DFT results

formula	space group	functional	remark	result
promethium gadolinium vanadium oxide (PmGdV2O8)	I-4m2	HSE06	4f levels left out	calculated smallest valence-to-conduction band separation at the same k-point 4.49 eV
InOF	P4_12_12	HSE06	-	calculated smallest valence-to-conduction band separation at the same k-point 3.20 eV; bandgap calculated with spin–orbit coupling (SOC) 3.20 eV
C9H11Br2NO2	P-1	HSE06	-	calculated smallest valence-to-conduction band separation at the same k-point 4.08 eV; bandgap calculated with spin–orbit coupling (SOC) 4.08 eV
yttrium magnesium vanadium oxide (Y4MgV3O12)	P-1	HSE06	-	calculated smallest valence-to-conduction band separation at the same k-point 2.09 eV
C5NCl5	Pc	HSE06	-	calculated smallest valence-to-conduction band separation at the same k-point 4.34 eV; bandgap calculated with spin–orbit coupling (SOC) 4.34 eV
Hg3GeO4	P1	HSE06	-	calculated smallest valence-to-conduction band separation at the same k-point 3.28 eV; bandgap calculated with spin–orbit coupling (SOC) 2.79 eV; calculated minimum direct band gap with spin-orbit coupling 3.27 eV
potassium thallium bromide (KTlBr4)	Pnna	HSE06	-	calculated smallest valence-to-conduction band separation at the same k-point 2.80 eV; bandgap calculated with spin–orbit coupling (SOC) 2.65 eV; calculated minimum direct band gap with spin-orbit coupling 2.65 eV
TiLa3O4Cl5	Pnma	HSE06	-	calculated smallest valence-to-conduction band separation at the same k-point 5.13 eV; bandgap calculated with spin–orbit coupling (SOC) 5.11 eV
lithium yttrium oxide (Li5YO4)	P2/m	HSE06	-	calculated smallest valence-to-conduction band separation at the same k-point 5.94 eV; bandgap calculated with spin–orbit coupling (SOC) 5.94 eV
C32H32N2O3	C2	r2SCAN+rVV10	-	calculated smallest valence-to-conduction band separation at the same k-point 3.61 eV
Rb3Hg2Br5Cl2	I4/mmm	HSE06	-	calculated smallest valence-to-conduction band separation at the same k-point 1.93 eV; bandgap calculated with spin–orbit coupling (SOC) 0.72 eV; calculated minimum direct band gap with spin-orbit coupling 1.75 eV
potassium gallium aluminum bromide (KGaAl2Br8)	R-3	r2SCAN+rVV10	-	calculated smallest valence-to-conduction band separation at the same k-point 4.26 eV
gallium vanadium oxide (GaV2O5)	P-1	HSE06	-	calculated smallest valence-to-conduction band separation at the same k-point 1.05 eV
Sr6YGaB6O18	R-3	GW (G0W0@r2SCAN)	-	calculated smallest valence-to-conduction band separation at the same k-point 7.73 eV; renormalisation factor Z at the valence-band maximum 0.80; quasiparticle renormalization factor Z at the CBM 0.86; bandgap calculated with spin–orbit coupling (SOC) 7.65 eV; calculated minimum direct band gap with spin-orbit coupling 7.73 eV
AmTiO3Cl	C2/m	HSE06	-	calculated smallest valence-to-conduction band separation at the same k-point 2.94 eV
Gd2OSeF2	P6_3/m	r2SCAN	-	calculated smallest valence-to-conduction band separation at the same k-point 2.75 eV
KMgAlBr6	P-31c	HSE06	-	calculated smallest valence-to-conduction band separation at the same k-point 5.11 eV; bandgap calculated with spin–orbit coupling (SOC) 4.97 eV
rubidium thallium actinium fluoride (Rb2TlAcF8)	P2/m	HSE06	-	calculated smallest valence-to-conduction band separation at the same k-point 5.19 eV; bandgap calculated with spin–orbit coupling (SOC) 5.08 eV; calculated minimum direct band gap with spin-orbit coupling 5.18 eV
RbTlCdBr6	P312	HSE06	-	calculated smallest valence-to-conduction band separation at the same k-point 2.71 eV; bandgap calculated with spin–orbit coupling (SOC) 2.52 eV; calculated minimum direct band gap with spin-orbit coupling 2.56 eV
Cs2PdBrCl3	Amm2	r2SCAN+rVV10	-	calculated smallest valence-to-conduction band separation at the same k-point 1.82 eV
cesium cerium indium iodide (CsCeIn2I6)	R3	HSE06	-	calculated smallest valence-to-conduction band separation at the same k-point 2.91 eV
sodium uranium hafnium sulfide (Na2U2HfS6)	C2/m	HSE06	-	calculated smallest valence-to-conduction band separation at the same k-point 0.54 eV
cesium calcium yttrium fluoride (CsCaYF6)	Imma	HSE06	-	calculated smallest valence-to-conduction band separation at the same k-point 7.97 eV; bandgap calculated with spin–orbit coupling (SOC) 7.97 eV
C2H6BaN8O4	C2/c	HSE06	-	calculated smallest valence-to-conduction band separation at the same k-point 5.20 eV; bandgap calculated with spin–orbit coupling (SOC) 5.16 eV
LiMnInCl6	P42nm	r2SCAN+U	-	calculated smallest valence-to-conduction band separation at the same k-point 3.30 eV
lithium thallium zinc selenide (LiTlZnSe2)	C2/m	HSE06	-	calculated smallest valence-to-conduction band separation at the same k-point 2.26 eV; bandgap calculated with spin–orbit coupling (SOC) 2.00 eV; calculated minimum direct band gap with spin-orbit coupling 2.12 eV
C12H14Cl2N6O4	P-1	HSE06	-	calculated smallest valence-to-conduction band separation at the same k-point 3.61 eV; bandgap calculated with spin–orbit coupling (SOC) 3.61 eV
barium indium uranium bromide (BaIn2UBr8)	P2/m	HSE06	-	calculated smallest valence-to-conduction band separation at the same k-point 2.17 eV
K3MgIr2O9	P63/mmc	HSE06	-	calculated smallest valence-to-conduction band separation at the same k-point 0.80 eV
C4SBr4	Pc	HSE06	-	calculated smallest valence-to-conduction band separation at the same k-point 3.87 eV; bandgap calculated with spin–orbit coupling (SOC) 3.86 eV
Re3S4Cl	P2_1/c	HSE06	-	calculated smallest valence-to-conduction band separation at the same k-point 2.53 eV; bandgap calculated with spin–orbit coupling (SOC) 2.45 eV; calculated minimum direct band gap with spin-orbit coupling 2.45 eV
RbGe3P3	Pmc2_1	HSE06	-	calculated smallest valence-to-conduction band separation at the same k-point 2.13 eV; bandgap calculated with spin–orbit coupling (SOC) 1.77 eV